Simulation summary

According to r2SCAN, Va_{C}^0 (site 2 of 3) in V2Ti3C5 (C2/m) (calculated in a cell of 30 atoms) has a mean outward shift of the defect site's first shell of neighbours of 0.107 Å and a largest shift of a host atom of 0.148 Å.

At the PBEsol level, Pd2HfO6 (P-31m) shows a volume of 11.0 Å³ per atom.

At the SevenNet-0 (machine-learned potential) level, Y3As2Bi (P-3m1) shows an energy of formation of -1.33 eV per atom.

At the r2SCAN level, AlIn2Sc5 (I4/mmm) shows an energy of formation of -0.39 eV per atom.